First-principles data

HSE gives the F-decorated V_O near the interface of SiO<sub>2</sub> on the polar faces of 4H-polytype SiC (5.0 Å from interface 1 on the amorphous SiO<sub>2</sub> side, Si-face (0001) 4H-SiC/SiO<sub>2</sub> interface) (remark: one site in one model) a M<sub>tot</sub> (spin) for charge state -1 of 0.00 μ_B, a shortest bond length of the F atom, to Si, charge state -1 of 1.643 Å and a Q(F) from IAO analysis, charge state -1 of -0.56 e.

r2SCAN+rVV10//rev-vdW-DF2 gives the reaction N2O* → NO* + N* on Ru(0001) precovered with 1.3 hfac per nm² (1.59 nm² cell, hfac: hexafluoroacetylacetonate) (remark: not checked against measurements) a surface reaction energy ΔE, each adsorbate in its own cell of -2.38 eV.

PBEsol ΔSCF on r2SCAN+rVV10 geometries predicts that a surface Hf atom (bonded to 5 O and H, and to Si of the adsorbate; 0.9 Å below the adsorbate-free surface's top heavy atom) beside intact adsorbed SiHMe3 on clean (001)-oriented monoclinic HfO<sub>2</sub> surface (at a coverage of 0.95/nm²) (remark: its lab check passed, but had no case like this; the surface is metastable, as it has a lower form; its calibration, in a metal, may not carry over; at best metastable, as a reacted form is lower; less sure for a transition metal in a compound) has a Hf 4f7/2 core-level binding energy (CLBE, from the surface's pre-adsorption vacuum level, aligned to one measured peak) of 21.76 eV.

PBE0-D3(BJ)/SMD//B3LYP-D4 gives H<sub>3</sub>PO<sub>4</sub>-facilitated water attack on cluster-modeled SiO<sub>2</sub> (Si(OH)<sub>3</sub>-OSi(OH)F<sub>2</sub>) with Si-O bond rupture in an aqueous medium (plus 3 explicit H2O, etchant conc. 1 M, proceeding associatively) (remark: this method missed its lab check; the change with temperature is unreliable) a log10 k (Eyring, per bond, k in s⁻¹, 80 °C, 1 M etchant) of 1.9 and a log10 k (Eyring, per bond, k in s⁻¹, 160 °C, 1 M etchant) of 1.7.

optB88-vdW on rev-vdW-DF2 geometries predicts that an ordered monolayer of the alcohol C10H5F17O (R-OH → RO* + H*, R = 1H,1H,2H,2H-perfluorodecyl, H* on a surface anion) on bare (-111)-oriented monoclinic ZrO<sub>2</sub> surface (2.25 molecules/nm², 1 per cell) (remark: not checked against measurements) has an average reaction energy per adsorbate (uncoated surface and gas as reference, negative = favourable) of -2.68 eV.

DFT-LDA gives antipolar o-ZrO<sub>2</sub> (Pbca) with 3.12% of cation sites occupied by Sr and 3.12% by W (fully relaxed, single Zr<sub>30</sub>SrWO<sub>64</sub> SQS) (remark: not checked against measurements) a min(a<sub>pc</sub>, b<sub>pc</sub>, c<sub>pc</sub>) of 4.998 Å, an intermediate axis length of the pseudocubic unit cell of 5.042 Å and a longest pseudocubic lattice parameter of 5.216 Å.

rev-vdW-DF2//r2SCAN+rVV10 predicts that the removal of one surface atom as TiBr4(g) on initially bare anatase TiO2(001), after adsorbing 7.0 HBr per nm² (1.28 nm² cell) (remark: not checked against measurements; a rebuilt layer, which a real surface needn't reach; an upper bound; the starting surface has a lower form) has a removal energy at the easiest site found, with any ligands taken from the surface of 1.91 eV.

RPBE predicts that Ti substituting for Ni at the Σ5 (210)[001] symmetric tilt grain boundary in fluorite NiSi2 (one solute atom per 1.30 nm²) (remark: not checked against measurements) has a segregation energy from its most stable form, off the lattice sites beside an empty Ni site, in bulk NiSi2 (negative if bound) (most stable site) of -1.55 eV.

r²SCAN predicts that cubic AlAs (aluminum arsenide) (space group F-43m) (under uniaxial tension along [211], all other stress components relaxed) has a lowest vibrational frequency of a small supercell strained 17.5% in tension (rigid translations removed, imaginary shown as negative) of 1.55 THz.

PBEsol on r2SCAN geometries gives an interstitial vanadium atom in hexagonal MoP (molybdenum phosphide) (space group P-6m2) (remark: not checked against measurements) an E<sub>sol</sub>(V) vs. bulk V of 5.13 eV.

HISS + one-dimensional multiphonon theory with HSE06 coupling predicts that W on Hf's site next to interstitial H in HfZrO4 (space group Pc) (net spin 2 μB at charge +1 and 1 μB at charge 0, in a metastable form at charge 0) (remark: near or past the s-wave limit, so it only shows fast capture; such values missed their lab check badly, and real capture can be far faster) has a direct multiphonon electron capture cross-section at 300 K, charge state +1 of 1.6e-13 cm².

ωB97M-V/SMD//B3LYP-D4 with 12 explicit outer waters predicts that [WO<sub>2</sub>F<sub>4</sub>]³⁻(aq) (S = 1/2 state in an octahedral environment) has a summed IAO partial charge of the outer waters of -0.79 e.

transition-state theory on HSE06-D3(BJ)//r2SCAN+rVV10 gives the reaction Zr-O-H* + InMe3 → Zr-O-InMe2* + CH4 (next cycle's ligand exchange; following O-H* + ZrCl4 → O-ZrCl3* + HCl and then O-ZrCl3* + H2O → O-ZrCl2(OH)* + HCl and then O-ZrCl2(OH)* + H2O → O-ZrCl(OH)2* + HCl and then O-ZrCl(OH)2* + H2O → O-Zr(OH)3* + HCl; the grafted Zr is bonded to one O and one OH of the surface) on (101) face of α-cristobalite (SiO<sub>2</sub>) bearing 4.9 single silanols (≡Si–OH) per square nanometre (slab area 1.63 nm² per cell) (remark: r2SCAN+rVV10 missed its lab check on barriers) a log10(k/s⁻¹) from the adsorbed state at 300 °C of 6.9 and a log10(k/s⁻¹) from the adsorbed state at 400 °C of 7.5.

DD-RSH-CAM gives Fe substituting for B in monoclinic Al<sub>7</sub>BN<sub>8</sub> (space group Cm) (ordered alloy) a d<sub>min</sub>(Fe–N), q = +1 of 1.94 Å, a distance of the Fe atom from the lattice site, charge +1 of 0.15 Å, a d<sub>min</sub>(Fe–N), q = 0 of 1.98 Å, a distance of the Fe atom from the lattice site, charge 0 of 0.09 Å, a d<sub>min</sub>(Fe–N), q = -1 of 2.08 Å and a distance of the Fe atom from the lattice site, charge -1 of 0.11 Å.

DFT-LDA predicts that perovskite-type GdScO<sub>3</sub> ((110)-oriented film under 0% biaxial strain, space group P-1, pseudocubic axes with a ≤ b, single domain, 0 K, constant strain) (remark: not checked against measurements) has a cross-plane relative permittivity ε<sub>r</sub> from the D–E chord between ±1 MV/cm of 25.9, a field-induced polarization perpendicular to the film at 1 MV/cm of 2.21 μC cm⁻² and an energy-storage density W at 1 MV/cm normal to the film of 1.10 J/cm³.

rev-vdW-DF2//r2SCAN+rVV10 gives the reaction H* + H* → H2(g) (recombinative desorption) at two top atoms that face each other across a trough (Ga-H and N-H) on GaN (10-10) surface, otherwise clean (periodic surface cell, 1.32 nm²) (remark: r2SCAN+rVV10 missed its lab check on barriers) a forward reaction barrier, E<sub>a</sub>,fwd of 1.31 eV, a reverse activation barrier measured from the adsorbed final state of 0.13 eV and a maximum uphill energy along the full pathway through desorption, from any state to any later one of 1.31 eV.

r2SCAN+rVV10//rev-vdW-DF2 gives the reaction MoOCl4(g) + 3 SiH3CH3(g) → MoSi2(s) + SiCl4(g) + CO(g) + 5 H2(g) + 2 CH4(g) (remark: this method missed its lab check, putting depositions too far uphill) a reaction energy (electronic) of -2.18 eV, a free energy change of the reaction at 200 °C, 1 bar of each gas of -4.98 eV, a free energy change of the reaction at 300 °C, 1 bar of each gas of -5.49 eV and a free energy change of the reaction at 400 °C, 1 bar of each gas of -6.01 eV.

optB88-vdW//rev-vdW-DF2 gives WF<sub>6</sub> adsorbed at 4.8 CH<sub>3</sub> nm⁻² precoverage on the Si-terminated tetragonal WSi<sub>2</sub>(112) surface (cell cross-section 1.24 nm^2) (remark: the same calculation in rev-vdW-DF2 missed its lab check on clean surfaces) a ΔE<sub>ads</sub> (negative for stable adsorption) of -0.65 eV.

HSE06 on r2SCAN geometries predicts that a Ga atom (bonded to 4 O; 3.19 Å from the defect) at an O vacancy holding two H (charge +2; as one H on metal and a hydroxyl; the missing O was bonded to 1 Ga and 3 Zn; nearest metals Ga at 1.7 Å, Zn at 2.1 Å, Zn at 2.3 Å, Zn at 2.9 Å and Ga at 3.4 Å) in amorphous Ga-Zn oxide (Ga:Zn = 1:2) (remark: such values missed their lab check; a learned potential made the glass; the sign means little, as η is near 1) has a ⁷¹Ga quadrupole coupling constant (C_Q) of -11.4 MHz.

DD-RSH-CAM predicts that Ir substituting for Cd in cubic ordered Mg<sub>0.75</sub>Cd<sub>0.25</sub>Te (space group P-43m) (ordered alloy) has a ZPL position for hole capture by a center of charge -1 of 2.38 eV, an E<sub>rel</sub> (h⁺ capture at q = -1) of 0.35 eV, an avg. phonon energy (h⁺ capture at q = -1) of 20 meV, a lower limit on the Huang–Rhys factor for hole capture by a center of charge -1 of 17.6, a classical activation energy for non-radiative capture of a hole by the defect with charge -1 of 2.92 eV and an emission peak energy for radiative hole capture in charge state -1 of 2.03 eV.

r2SCAN with half a core hole gives an O atom (neighbours Ga at 1.87 Å (which has 4 O), Zn at 1.93 Å (4 O), In at 2.23 Å (6 O); 1.43 Å from the defect) at an O vacancy (charge +2; the missing O was bonded to 2 Ga and 1 Zn; nearest metals Zn at 2.0 Å, Ga at 2.3 Å, Ga at 2.6 Å, In at 3.0 Å and Ga at 3.7 Å) in amorphous In-Ga-Zn oxide (In:Ga:Zn = 1:4:1) (remark: such values missed their lab check; a learned potential made the glass; includes a lasting rearrangement of the glass) a ΔE<sub>onset</sub> (O K-edge XAS, relative to the same atom without the defect) of 0.31 eV and an O K-edge XANES centroid shift (same atom, with defect minus without) of -0.65 eV.

HSE06-D3(BJ)//r2SCAN+rVV10 predicts that the etch step (*N)2(*NH)SiH + HF(g) + HF(g) → (*N)2(*NH)SiF + HF(g) + H2(g) (HF replacing H, with a second HF as the proton's relay) on β-Si<sub>3</sub>N<sub>4</sub>(0001) with 6.0 Si-H and 6.0 NH per nm² (supercell cross-section 1.50 nm²) (remark: r2SCAN+rVV10 missed its lab check on barriers) has an E<sub>a</sub> (from the adsorbed state) of 1.79 eV, a relative TS energy (separated reactants = 0) of 0.84 eV and an E(TS) − E(adsorbed products) of 2.70 eV.

HSE06 on HSE06+D3(BJ) geometries gives a W atom (bonded to 5 S at 2.37 to 2.41 Å; 2.4 Å from the defect's centre; 3.0 Å into the monolayer WS2 from the other interface) at an S vacancy (charge -1; spin moment 1 μB; 1.5 Å into the monolayer WS2 from the interface) in a stack of amorphous HfO<sub>2</sub> film on a monolayer of WS<sub>2</sub> (remark: one small model of the interface) a ground-state intrinsic atomic orbital (IAO) charge on the tungsten atom of 0.34 e.

HSE06-D3(BJ)//r2SCAN+rVV10 predicts that the reaction Cl(g) + H* → HCl(g) (abstraction by a radical) at a surface C atom on 4H-SiC(000-1) with hydrogen surface termination (slab area 0.98 nm² per cell) (remark: not checked against measurements; a state is metallic, and so sensitive to the k-mesh; its electronic state is in doubt; the surface has already gained unpaired spins) has an E<sub>ads</sub> before reaction (negative = bound) of -0.69 eV.

LAK with a full core hole on r2SCAN geometries gives an O atom (neighbours Ga at 1.89 Å (which has 4 O), Ga at 1.89 Å (4 O), In at 2.27 Å (5 O), In at 2.28 Å (6 O); 2.49 Å from the defect) at an O vacancy (charge +2; the missing O was bonded to 3 In and 1 Ga; nearest metals Ga at 2.3 Å, In at 2.6 Å, In at 2.6 Å, In at 2.6 Å and Zn at 2.7 Å) in non-crystalline In–Ga–Zn oxide with [In]:[Ga]:[Zn] = 4:1:1 (broadened by 1 eV, energy scale aligned to the experimental peak of ZnO) (remark: such values missed their lab check; a learned potential made the glass) an onset energy of the oxygen K-edge NEXAFS spectrum at the 0.25 Mb level of 532.58 eV, an O K-edge absorption centroid position in the 528–548 eV window of 538.61 eV, an O K-edge XAS peak position (1st of 2 peaks) of 535.0 eV and an O K-edge photoabsorption peak location (no. 2 of 2) of 538.9 eV.

r2SCAN-D4//ωB97X-D3(BJ) predicts that SiF<sub>3</sub>CH<sub>2</sub>CH<sub>3</sub> + Zn(C<sub>2</sub>H<sub>5</sub>)<sub>2</sub> → SiF<sub>2</sub>(CH<sub>2</sub>CH<sub>3</sub>)<sub>2</sub> + Zn(C<sub>2</sub>H<sub>5</sub>)F (gas-phase ligand exchange) (remark: not checked against measurements) has a ΔH‡ (298 K, singlet path, vs. separated reactants) of 93.3 kJ mol⁻¹.

r2SCAN-D4//rev-vdW-DF2 predicts that the solid-to-gas transition of BiF<sub>5</sub> (chain structure, space group I4/m, 1 formula unit per primitive cell) (remark: the same calculation in rev-vdW-DF2 missed its lab check on differences between like compounds; the crystal's bond lengths may be wrong, to judge by measurements) has a static-lattice sublimation energy of 114.8 kJ mol⁻¹, an enthalpy of sublimation at 298 K of 110.1 kJ mol⁻¹ and a dispersion component (D4) of the static energy of sublimation of 24.5 kJ mol⁻¹.

HSE gives a pair made of C substituting for O and Ge substituting for Al in α-aluminum oxide (charge 0, spin 1/2, about C1 symmetry, nucleus: Al with 5 O at 1.88 to 2.03 Å and 1 C at 1.91 Å, 1.91 Å from the atom with the most spin) (remark: the isotropic part lacks core polarization) a principal ²⁷Al hyperfine coupling of smallest magnitude of -19.3 MHz, an intermediate-magnitude principal component of A(²⁷Al) of -25.8 MHz and an aluminum-27 A-tensor principal value with the largest magnitude of -26.2 MHz.

RPBE on r2SCAN geometries gives Sb substituting for Pt in cubic PtAl<sub>2</sub> (platinum dialuminide) (space group Fm-3m) (element-rich limits at μ<sub>i</sub> = μ<sub>i</sub>(pure element) or where a vacancy formation energy reaches zero, other compounds neglected) (remark: not checked against measurements) a Sb impurity formation energy in the Pt-rich limit, referenced to bulk Sb of 2.45 eV and a Sb impurity formation energy in the Al-rich limit, referenced to bulk Sb of -0.19 eV.

RPBE//r2SCAN+rVV10 predicts that the etch step (*NH)2(*O)Si(OH) + HF(g) + HF(g) → (*NH)2(*O)SiF + HF(g) + H2O(g) (HF replacing OH, with a second HF as the proton's relay) on amorphous Si<sub>2</sub>N<sub>2</sub>O surface with 1.7 NH<sub>2</sub>/nm², 3.4 OH/nm² and 3.4 NH/nm² (cleavage of the 1.62 Å bond of the Si initially coordinated by O at 1.62 and 1.66 Å and N at 1.70 and 1.73 Å, cell area 1.18 nm²) (remark: r2SCAN+rVV10 missed its lab check on barriers; a higher saddle may lie on the way; its edge-sharing tetrahedra may be unusually reactive; one patch of a glass that a learned potential made; one site of one small amorphous model; the saddle covers only a later part of the step; the saddle covers only part of the step; the surface is metastable, as it has a lower form) has an E(TS) − E(adsorbed products) of 1.13 eV.

rev-vdW-DF2 gives Ni/ML-WS<sub>2</sub> (single adatom) at 1.5% biaxial tension (remark: the same calculation in r2SCAN+rVV10 missed its lab check on metal adatoms; the program warned about an electronic state) an adatom adsorption energy E<sub>ads</sub> (gas-phase atom as zero, negative if bound) of -3.224 eV.

harmonic transition-state theory on r2SCAN+rVV10//rev-vdW-DF2 gives the reaction Nb(CH3)3Cl2* → Nb(CH3)3Cl* + Cl* on Si-terminated NbSi2(10-12) precovered with 6.5 CH3 per nm² (1.53 nm² cell) (remark: the same calculation in rev-vdW-DF2 missed its lab check on clean surfaces' barriers; the barrier may be far too high, as the path may not begin at the reactant's lowest pose; the surface itself rearranges; the layer rearranges into a higher form than its reference, and a lower one may exist; may include a further rebuilding of the surface; no saddle was found on the path; may be too fast, as any rise to the separated fragments isn't counted) a log10 of the reactive sticking coefficient at 300 °C, neglecting site blocking by the layer of -20.5.